Simulation summary

r2SCAN+rVV10 predicts that a top Al atom (originally bonded to 5 F) carrying 2 NH3 on α-AlF$_{3}$(11$\bar{2}$0) (1.39 nm² surface cell) (remark: a state may be metastable) has a Bader charge of the Al atom of 2.62 e, a Q$_{Bader}$(ligands, total) of 0.08 e, a Δz of the Al atom (positive outward) of 0.18 Å, a shortest bond length between the Al atom and the surface of 1.79 Å and a residual coordination number of the Al atom to the surface of 4.